{"formula": "TaW3", "sg": "Ama2", "xc": "GGA-PBE", "longest W–neighbour distance in the first coordination sphere [Å]": 3.179}
{"formula": "W3N8", "sg": "Cmmm", "case": "+0.5% biaxial strain in the (100) plane", "xc": "GGA-PBE", "longest W–neighbour distance in the first coordination sphere [Å]": 2.256, "perpendicular strain ε⊥ along the (100) normal [%]": -0.301}
{"formula": "TiMo2WTe8", "sg": "Pmm2", "xc": "rev-vdW-DF2", "longest W–neighbour distance in the first coordination sphere [Å]": 2.744}
{"formula": "HfWO4", "sg": "P2_1", "case": "+3.6% uniaxial strain along [100]", "xc": "r2SCAN meta-GGA", "remark": "doubtful", "longest W–neighbour distance in the first coordination sphere [Å]": 2.163}